Relaxed structures from a DFT study of interstitial O near the interface of amorphous HfO2 on amorphous InGaZnO4

They can include metastable forms and reference structures, such as a clean host or a free molecule. Learned potentials proposed many of the starting structures, and made any amorphous part.

A periodic cell (Ga40Hf80In40O321Zn40, charge +1, net moment 1 μB), relaxed in HSE06:
521
Lattice="11 11 0 -11 11 0 0 0 26.3517" pbc="T T T"
O 6.303 7.677 0.028
O 7.887 12.071 0.046
O -4.929 8.388 0.111
O -3.149 12.024 0.054
In -9.259 9.323 0.227
In 1.72 9.313 0.226
O 4.384 16.741 0.434
O 4.29 5.658 0.455
O -5.806 11.056 0.454
O 4.929 11.279 0.537
Ga 0.94 4.365 0.7
O 3.409 8.221 0.738
O -7.552 8.288 0.667
Ga 0.885 15.335 0.729
In -1.484 2.201 0.861
O -0.553 5.638 0.928
In -1.505 13.167 0.866
O -0.608 16.617 0.904
Zn -5.746 12.993 1.004
Zn 5.181 13.137 1.043
O 0.196 8.013 1.101
O 0.229 18.97 1.102
O 7.658 9.73 1.437
O -3.336 9.76 1.531
Zn -3.983 7.553 1.641
O -3.783 5.454 1.728
In -6.168 9.574 1.822
In 4.756 9.686 1.836
O -10.235 10.316 1.823
O 0.745 10.323 1.842
O -3.775 16.451 1.753
O 1.944 5.467 1.898
Zn 7.061 7.578 1.851
In -1.286 9.583 1.862
In -9.093 12.055 1.904
In 1.882 12.059 1.921
In -1.265 20.588 1.864
O 0.886 2.924 2.018
Zn 7.26 11.594 2.002
O 0.788 13.871 2.01
O 1.866 16.392 1.967
Zn -3.721 11.582 2.067
O -7.318 13.151 2.2
In 3.657 17.623 2.202
Ga -1.974 5.512 2.258
O -2.168 7.465 2.345
O 3.62 13.196 2.263
O 6.642 13.455 2.346
Ga -1.957 16.52 2.283
Ga 0.622 6.758 2.405
O -4.363 13.429 2.352
O -2.118 18.486 2.387
In 3.601 6.739 2.466
Ga 0.669 17.776 2.462
O -1.731 3.645 2.628
O 9.259 11.831 2.598
O -1.749 11.883 2.644
O -1.751 14.671 2.657
Zn 2.959 3.8 2.846
O -5.631 7.774 2.792
O 5.371 7.878 2.817
O -7.798 10.454 2.826
O 3.155 10.467 2.901
Zn 2.927 14.828 2.928
Zn -4.801 15.213 2.917
Zn 6.199 15.245 2.931
O 1.992 18.843 3.117
O 1.875 7.852 3.181
O 4.509 4.925 3.433
O -5.143 10.863 3.395
O 5.861 10.908 3.36
O 4.505 15.921 3.471
O -0.517 5.909 3.631
Ga -9.384 9.629 3.574
Ga 1.522 9.651 3.599
Zn -6.768 11.937 3.718
Zn 4.214 11.971 3.739
O -0.498 16.924 3.653
In 0.134 3.853 3.805
Zn -2.862 13.47 3.84
Zn 8.131 13.47 3.822
In 0.116 14.84 3.813
O -0.664 9.339 3.931
O -0.621 20.332 3.923
O -9.769 11.637 4.087
O 1.189 11.651 4.116
O 2.033 4.096 4.548
In -1.86 7.625 4.527
O -3.318 6.02 4.557
In -0.828 11.417 4.614
In 10.209 11.409 4.587
O 1.991 15.056 4.621
O -3.311 17.075 4.581
In -1.811 18.64 4.555
In -5.192 7.216 4.761
In 5.848 7.297 4.811
Ga 6.862 10.453 4.808
O 3.716 6.897 4.856
O 7.356 8.738 4.931
Ga -4.163 10.402 4.852
O 3.698 17.873 4.949
O -3.693 8.679 4.976
O -4.244 14.338 5.013
O 6.77 14.314 5.024
O -0.754 2.647 5.199
O -2.842 11.711 5.236
O 8.189 11.738 5.208
O -0.799 13.66 5.218
O -8.928 9.457 5.429
O 2.035 9.462 5.441
O -7.256 12.713 5.402
O 3.739 12.715 5.435
In 3.67 4.878 5.521
In 3.639 15.882 5.56
Ga -3.734 4.841 5.905
Ga -3.74 15.862 5.895
Ga 3.003 8.049 6.073
Ga -7.985 8.051 6.13
In -8.976 11.626 6.089
In 2.006 11.636 6.1
Zn -5.569 13.181 6.071
Zn 5.433 13.196 6.077
O -5.355 5.643 6.312
O 5.636 5.681 6.289
O -5.024 11.105 6.334
O 5.988 11.115 6.296
O -1.066 7.51 6.466
O -0.055 10.759 6.506
O -1.062 18.524 6.497
O -0.037 21.759 6.49
O -6.234 8.496 6.723
O 4.773 8.493 6.655
Zn 0.398 8.805 6.772
Zn 0.409 19.815 6.789
Ga -0.352 3.055 6.952
Ga -0.365 14.061 6.965
Ga -3.265 11.99 7.1
Ga 7.748 11.996 7.081
O 1.857 7.415 7.332
O 0.083 4.77 7.423
O -2.661 4.9 7.406
Ga 4.884 10.168 7.433
O -2.675 15.912 7.402
O 1.839 18.443 7.384
O 3.332 4.532 7.536
Ga -6.123 10.164 7.479
O 0.07 15.773 7.452
O 1.009 1.925 7.603
Ga -1.228 6.095 7.585
O 0.999 12.928 7.61
O 3.303 15.527 7.573
Ga -1.237 17.1 7.603
Zn -5.459 6.983 7.743
Zn 5.525 6.994 7.747
O -7.868 10.716 7.706
O 3.139 10.7 7.688
O -4.525 13.27 7.697
O 6.485 13.26 7.701
O -1.799 2.178 7.767
O -1.808 13.178 7.783
O 8.454 10.598 8.046
Zn 1.766 5.607 8.064
O -2.554 10.602 8.075
Zn 1.751 16.623 8.095
In -0.613 11.383 8.441
In 10.389 11.386 8.43
O -3.823 7.298 8.699
O 7.166 7.31 8.69
O 0.602 9.519 8.827
O 0.589 20.535 8.838
In -3.199 3.465 8.936
In -3.205 14.474 8.93
O -5.254 10.427 9.046
O 5.749 10.419 9
Zn 2.027 2.254 9.17
Ga 2.38 10 9.249
Zn 2.031 13.27 9.166
Ga 4.204 4.542 9.25
O 4.495 6.449 9.262
O -0.757 6.665 9.329
In -3.449 9.205 9.273
In 7.546 9.219 9.262
Ga -8.63 9.998 9.259
Ga 4.204 15.54 9.266
O 4.507 17.442 9.274
O -0.766 17.673 9.346
Zn -5.505 12.404 9.458
Zn 5.502 12.384 9.451
O -7.07 13.695 9.545
O 3.938 13.688 9.549
O -7.372 8.907 10.011
O 3.625 8.907 10.021
O -4.901 15.499 9.992
O 6.106 15.488 10.005
O 2.394 5.391 10.092
Ga -0.106 8.324 10.065
O 2.396 16.401 10.117
Ga -0.114 19.334 10.072
O -8.851 11.467 10.283
O 2.144 11.471 10.268
O -3.829 12.971 10.285
O 7.173 12.959 10.288
O -0.912 11.902 10.398
O 10.089 11.901 10.389
Ga 3.143 7.134 10.546
O -1.998 3.963 10.616
In -4.677 6.606 10.554
In 6.316 6.616 10.551
O -1.728 9.016 10.594
O -2.013 14.969 10.621
Ga 3.151 18.14 10.554
O -1.741 20.027 10.592
Ga -1.387 5.69 10.784
Ga -1.39 16.692 10.797
O 1.35 2.752 10.947
O 1.356 13.754 10.949
O 1.382 7.888 11.07
O -4.526 8.784 11.086
O 6.471 8.788 11.078
Ga -6.094 9.849 11.106
Ga 4.896 9.829 11.131
O 1.381 18.902 11.07
O -5.974 11.677 11.303
O 5.019 11.655 11.287
In -2.678 11.69 11.372
In 8.333 11.688 11.381
Ga 1.692 4.41 11.621
O -2.834 6.438 11.611
Zn -10.36 11.606 11.556
Zn 0.645 11.611 11.555
In 3.378 12.844 11.569
In -7.625 12.851 11.575
Ga 1.699 15.409 11.637
O -2.841 17.443 11.614
Zn -4.215 14.376 11.698
Zn 6.78 14.366 11.702
O -0.009 5.215 11.901
O -6.459 6.736 11.881
O 4.532 6.735 11.864
O -0.012 16.201 11.906
O 3.47 3.923 12.156
O 3.483 14.915 12.152
In -1.138 3.251 12.482
In -2.424 8.451 12.535
In -1.137 14.245 12.479
In -2.423 19.456 12.534
O 0.297 9.95 12.565
O 0.271 20.944 12.562
O -6.771 9.42 12.783
O 4.239 9.415 12.816
Ga 4.45 5.231 12.885
O -3.066 13.179 12.895
O 7.931 13.179 12.9
Ga 4.458 16.221 12.89
Ga 1.043 8.32 12.957
O -2.913 10.513 13.006
O 8.08 10.513 13.014
Ga 1.036 19.319 12.955
O -4.825 15.539 13.148
O -0.236 1.562 13.183
O -0.224 12.565 13.189
O 6.179 15.531 13.158
O -8.374 12.017 13.314
O 2.64 12.022 13.32
O -0.626 18.477 13.347
O -0.622 7.487 13.352
O 1.996 17.694 13.445
O 1.999 6.7 13.451
Zn -5.484 8.261 13.488
Zn 5.536 8.285 13.539
O 1.139 3.913 13.588
O 1.157 14.915 13.593
Zn -3.256 5.807 13.727
Zn -3.247 16.808 13.721
O -3.777 7.643 13.829
O 7.237 7.647 13.84
Zn -0.718 10.723 13.95
O -1.625 4.618 13.992
Zn 10.271 10.725 13.953
O -1.619 15.61 13.992
Hf 0.218 5.73 14.126
Zn -7.743 10.322 14.139
Hf 0.216 16.725 14.129
Zn 3.252 10.329 14.158
Hf 1.418 2.119 14.457
Hf 1.427 13.121 14.465
Hf -3.574 11.97 14.625
Hf 7.423 11.972 14.634
O 4.254 5.523 14.712
O 1.843 8.854 14.747
O 4.246 16.509 14.717
O 1.833 19.849 14.736
O -5.342 13.262 15.069
O 5.658 13.256 15.08
Hf 2.981 7.14 15.27
O -6.296 8.202 15.318
Hf 2.977 18.132 15.259
O 4.712 8.205 15.355
O -2.031 10.89 15.381
O 8.965 10.893 15.391
Hf -5.333 15.241 15.389
Hf 5.661 15.234 15.403
O -10.341 11.312 15.514
O 0.668 11.311 15.518
O -3.668 5.2 15.686
O -4.912 10.828 15.71
O 6.092 10.826 15.731
O -2.562 13.356 15.719
O 8.438 13.359 15.726
O -3.658 16.196 15.672
O 1.639 5.664 15.821
O -8.13 13.617 15.829
O 2.873 13.613 15.847
O 1.636 16.663 15.822
O 0.096 2.789 15.931
O -0.803 6.011 15.913
O 0.099 13.786 15.936
O -0.804 17.007 15.916
O -7.656 10.734 16.046
O 3.347 10.737 16.069
Hf -1.822 4.273 16.196
Hf -1.82 15.268 16.198
Hf -6.482 12.256 16.504
Hf 4.522 12.261 16.529
Hf -0.996 1.157 16.58
Hf -0.996 12.152 16.573
Hf -9.703 9.719 16.7
Hf 1.308 9.726 16.718
Hf -5.167 9.031 16.763
Hf 5.835 9.042 16.801
O -3.491 8.047 16.926
O 7.5 8.026 16.955
O 2.397 7.848 17.14
O -0.196 8.252 17.136
O 2.395 18.846 17.128
O -0.2 19.247 17.14
O -5.612 15.29 17.327
O 5.378 15.265 17.338
Hf 0.593 6.401 17.44
Hf 0.595 17.397 17.446
Hf 1.755 3.341 17.463
Hf 1.754 14.337 17.479
O -0.129 4.326 17.652
O -0.126 15.327 17.654
O -0.529 10.594 17.817
O 10.46 10.589 17.817
O -5.911 7.396 17.903
O 5.089 7.408 17.939
O -2.698 4.606 17.967
O -5.155 12.455 18.023
O 5.84 12.456 18.05
O -2.697 15.616 17.968
Hf -1.965 8.742 18.129
Hf -1.963 19.743 18.145
Hf -4.267 6.093 18.15
O -7.531 13.268 18.235
Hf -4.249 17.112 18.152
O -1.67 1.967 18.313
O -8.755 10.234 18.336
O -1.668 12.972 18.301
O 3.464 13.27 18.261
O 2.249 10.239 18.363
O 2.092 5.137 18.543
O -5.905 9.905 18.508
O 5.091 9.915 18.539
O 2.093 16.131 18.549
O 1.03 1.948 18.617
O -3.045 10.391 18.555
O 7.944 10.383 18.569
O 1.029 12.961 18.654
Hf -7.463 8.481 19
Hf 3.541 8.488 19.03
Hf -5.778 14.199 19.113
O -2.885 7.17 19.189
Hf 5.207 14.198 19.156
O -2.878 18.174 19.218
Hf -1.19 3.769 19.304
O -0.421 6.114 19.321
Hf -1.182 14.767 19.307
O -0.423 17.106 19.331
Hf -1.343 11.406 19.636
Hf 9.657 11.401 19.642
Hf -8.457 11.821 19.641
O -5.168 5.271 19.698
O 1.666 7.753 19.694
Hf -4.695 11.228 19.729
Hf 2.552 11.83 19.673
O -5.154 16.28 19.703
O 1.656 18.745 19.675
Hf 6.299 11.239 19.761
O -1.031 8.925 19.967
O -1.031 19.947 19.975
O -4.176 13.49 20.162
O 6.825 13.481 20.179
O -6.456 12.246 20.344
Hf 1.367 5.75 20.363
O 4.544 12.26 20.374
Hf 1.371 16.746 20.372
O -2.369 4.761 20.559
O -8.019 9.903 20.597
O 2.994 9.915 20.624
O -10.489 11.162 20.594
O 0.503 11.157 20.609
O -2.37 15.755 20.563
O 0.423 4.006 20.704
O -6.749 7.579 20.651
O 4.269 7.587 20.691
O -6.851 14.815 20.726
O 0.418 15.009 20.721
O -1.319 2.187 20.777
O -1.314 13.182 20.76
O 4.159 14.815 20.796
Hf -1.755 6.681 20.904
O -2.906 11.152 20.912
O 8.104 11.153 20.926
Hf -1.75 17.66 20.925
Hf 0.776 9.109 21.027
Hf 0.8 20.108 21.017
O -8.736 12.981 21.337
O -5.026 9.911 21.43
O 2.262 12.973 21.379
Hf 4.66 5.679 21.536
O 5.992 9.9 21.463
Hf 4.66 16.705 21.588
Hf -3.495 3.533 21.741
O 0.15 7 21.744
Hf -3.507 14.532 21.737
O 0.159 18.004 21.747
Hf 0.383 2.22 21.849
O -3.106 7.818 21.851
Hf 0.372 13.207 21.86
O -3.114 18.779 21.89
O 2.541 5.92 21.971
O 2.54 16.917 21.982
Hf -6.824 9.205 22.235
Hf -6.886 13.278 22.245
O -4.5 5.2 22.284
Hf 4.157 9.236 22.262
Hf 4.102 13.314 22.324
O -4.522 16.207 22.306
Hf 7.92 9.746 22.374
Hf -3.114 9.77 22.387
O -0.898 20.529 22.547
O 2.054 8.659 22.576
O -0.941 9.541 22.562
O 2.077 19.671 22.584
O -6.987 11.209 22.826
O 4.06 11.212 22.849
O -2.05 5.65 22.876
O -4.868 13.396 22.858
O 6.12 13.423 22.883
O -2.076 16.638 22.89
O 4.117 4.244 23.11
O -5.92 7.384 23.083
O 5.109 7.392 23.182
O 4.129 15.275 23.217
O -2.386 2.932 23.32
O -2.346 13.904 23.266
O 0.648 0.806 23.431
Hf 1.514 6.944 23.428
Hf 1.533 17.954 23.442
O 0.344 3.365 23.513
Hf -3.755 6.72 23.547
O 0.597 11.805 23.45
O 0.363 14.368 23.517
Hf -3.788 17.716 23.58
O 8.546 11.047 24.009
O -2.497 11.1 23.999
O -3.741 8.739 24.111
O 7.307 8.746 24.117
O -7.745 13.132 24.247
O 3.236 13.078 24.299
Hf -1.315 15.387 24.335
Hf -0.537 21.399 24.328
Hf -1.329 4.422 24.361
Hf -0.618 10.412 24.361
O -7.042 9.272 24.502
O 3.794 9.256 24.492
O -4.879 11.252 24.536
O 0.088 6.013 24.597
O 6.109 11.335 24.645
Hf -3.739 12.968 24.582
Hf 7.179 13.097 24.64
O 0.085 17.011 24.586
O 2.938 6.305 24.701
O 2.961 17.341 24.699
O -5.108 5.852 24.882
O 0.606 8.617 24.878
Hf -6.87 11.247 24.851
Hf 4.085 11.23 24.898
O 0.655 19.607 24.876
Hf 1.19 2.077 24.99
Hf 4.054 4.206 25.043
Hf 1.176 13.051 25.005
O -5.249 16.637 24.95
Hf 3.982 15.397 25.175
O -2.505 6.321 25.281
Hf -6.41 7.441 25.316
Hf 4.49 7.425 25.282
O -2.528 17.294 25.288
O -2.762 14.559 25.64
O -2.746 3.613 25.693
Hf 7.458 10.098 25.69
O -5.473 13.892 25.652
O 5.567 14.113 25.723
Hf -3.73 10.002 25.781
O -0.223 0.836 25.88
Hf -0.842 7.285 25.854
O -1.703 9.239 25.883
O -0.271 11.83 25.898
O -0.258 14.357 25.944
Hf -0.826 18.255 25.865
O -1.605 20.242 25.88
O -0.232 3.374 25.952
O 2.289 3.684 25.972
O 2.258 14.686 25.998
O -8.619 11.396 26.098
O 2.293 11.368 26.093
Zn -3.933 15.978 26.244
Zn -4.095 4.931 26.256
O 5.741 8.994 26.287
